Simulation summary

Formula & Space group & System & Method & Remark & Result & measured \\
\hline
Ni$_{5}$FeO$_{6}$ & #12 & - & SevenNet-0 (machine-learned potential) & not the ground state & lowest optical-branch frequency at the BZ center (negative for an imaginary mode) 120.9 cm-1 & - \\
WHf$_{2}$ & #65 & - & DFT-PBE & doubtful: it includes the strain energy of another functional's geometry & ΔE$_{f}$ 0.2 eV/atom & - \\
Mo$_{3}$WTe$_{8}$ & #25 & - & DFT (LDA) & - & calculated band gap 0.7 eV & - \\
bcc antimony & - & - & PET-OMat-S (machine-learned potential) & - & Hill shear modulus 17.27 GPa; E$_{Hill}$ 47.38 GPa; Poisson's ratio (Hill) 0.372; isotropic aggregate V$_{P}$ 3.379 km s⁻¹; transverse sound velocity v$_{t}$ of the polycrystalline aggregate 1.526 km s⁻¹; θ$_{D}$ from the mean sound velocity 170.2 K & Sb (R-3m): shear modulus 19.719 GPa (wire), Poisson's ratio 0.33 (293 K), longitudinal speed of sound 3.14 km/s (298 K); Sb (rhombohedral, R-3m): Young's modulus 78 GPa, Debye temperature 211 K; Sb (α-As type, R-3m): transverse speed of sound 1800 m/s \\
HfZrGe2O8 & I-4m2 & - & DFT-PBEsol & - & static dielectric constant ε$_{0}$ 14 & - \\
Cd$_{2}$SeTe & #166 & biaxial ε$_{∥}$ = +1.2%, (0001) plane & DFT-PBEsol & - & cell length a 4.139 Å; unit-cell edge length c 20.19 Å; ρ 7.176 g/cm3; mean nearest-neighbour distance 2.890 Å; shortest Te–X distance (X in the first shell) 2.991 Å; longest Te–neighbour distance in the first coordination sphere 2.991 Å & - \\
InSbCl3I3 & P3 & on the lattice of BiSbCl3I3 & PBE+D3(BJ) & - & calculated band gap 2.1 eV & - \\
MoReS3Se & P3m1 & -3% uniaxial strain along [1-100] & rev-vdW-DF2 & - & calculated band gap 0.0 eV & - \\
NiPt$_{2}$CoSi$_{4}$ & #6 & biaxial ε$_{∥}$ = -1%, (010) plane & rev-vdW-DF2 & doubtful: the average over energy may be far from the value at the Fermi level itself, and can even change the other way & electronic DOS in a window of about ±0.2 eV centered on the Fermi energy 0.302 states/eV per atom & - \\
CuNiCo$_{3}$ & #160 & uniaxial [0001] strain of +1.6%, laterally clamped & DFT-PBE & - & electronic DOS in a window of about ±0.2 eV centered on the Fermi energy 0.906 states/eV per atom; spin polarization near E$_{F}$ -64.92 %; maximum local spin moment 1.631 Bohr magnetons & - \\
BST50 & #160 & biaxial ε$_{∥}$ = -2%, (0001) plane & PBE+U & - & directional harmonic mean hole mass ⟨1/m$_{h}$*⟩⁻¹ 1.128 m0 & - \\
Ti$_{2}$ZrN$_{3}$ & #10 & ε_[010] = +2.4%, uniaxial & DFT-PBEsol & - & atomic volume 10 Å³/atom & - \\
Cd$_{2}$SSe & #123 & - & DFT-PBEsol & - & atomic volume 21 Å³/atom & - \\
cristobalite-type boron arsenate & - & - & optB86b-vdW+U & - & calculated smallest direct gap 4.849 eV & - \\
body-centered tetragonal indium & - & biaxial ε$_{∥}$ = -1.5%, (001) plane & PET-OMAD-S (machine-learned potential) & doubtful & total energy per atom referenced to zero strain 0.223 meV/atom; mean in-plane stress σ$_{∥}$ (positive = tensile) -0.094 GPa & - \\
CuLiIBr & #160 & - & DFT-PBE & - & average electron effective mass 0.24 m0 & - \\
iron & #229 & Fmmm symmetry prior to relaxation & DFT-PBE & - & magnetic moment 2.0 μ_B/atom & saturation moment per atom 2.22 μB (bulk) \\
AlGaInSb$_{3}$ & #156 & - & DFT-PBE & - & ΔE$_{f}$ -0.1 eV/atom & - \\
PtHfSe$_{3}$Te & #156 & - & PBE+D3(BJ) & - & ΔE$_{f}$ -0.8 eV/atom & - \\
W$_{3}$TaTi$_{4}$C$_{4}$ & #8 & - & PET-MAD-S 1.6 (machine-learned potential) & - & lowest optical-branch frequency at the BZ center (negative for an imaginary mode) 129.8 cm-1 & - \\
Zn$_{2}$Cd$_{3}$Se$_{5}$ & #160 & biaxial ε$_{∥}$ = +0.5%, (11$\bar{2}$0) plane & DFT-PBEsol & - & directional harmonic mean hole mass ⟨1/m$_{h}$*⟩⁻¹ 0.184 m0; total energy per atom referenced to zero strain 0.270 meV/atom; mean in-plane stress σ$_{∥}$ (positive = tensile) 0.456 GPa & - \\
sodium hydrogen sulfide & #11 & sheared by +1.8% between the [001] and [010] axes & DFT-PBE & - & calculated band gap 3.3 eV & - \\
Ga$_{3}$InSe$_{3}$S & #156 & biaxially strained by +2% in the (0001) plane, cell otherwise fixed & optB88-vdW & - & directional harmonic mean hole mass ⟨1/m$_{h}$*⟩⁻¹ 0.173 m0 & - \\
Ru7Rh & Amm2 & - & DFT-r2SCAN & - & cell length a 2.707 Å; cell parameter along the b axis 8.549 Å; unit-cell edge length c 9.382 Å; ρ 12.40 g/cm3; mean nearest-neighbour distance 2.634 Å; shortest Rh–X distance (X in the first shell) 2.660 Å & - \\